## (101) surface of α-cristobalite SiO2 with 4.9 Q³ silanols/nm², band of the O-H stretch of weakly hydrogen-bonded OH bonded to Si (one mode per cell) at the reacting site before the step O-SiMe3* + SiH(NMe2)3 → O-SiH(NMe2)2* + SiMe3(NMe2) (earlier: SiMe3(NMe2) binds at O-H and loses NMe2 as HNMe2), lateral cell size 1.6 nm²
PBEsol results
mean bond distance of the stretching bonds: 0.985 Å